DFT results

* O6RbSbW (space group No. 46): r2SCAN meta-GGA mean atomic volume 15.2 Å^3/atom
* CsKFe2I8 (space group C2/m): r²SCAN+U+rVV10 mean atomic volume 45.3 Å^3/atom
* As2Dy2Ni (space group No. 194): r2SCAN meta-GGA mean atomic volume 20.4 Å^3/atom
* Cl6Fr2PuRb (space group No. 225): r²SCAN+U mean atomic volume 39.3 Å^3/atom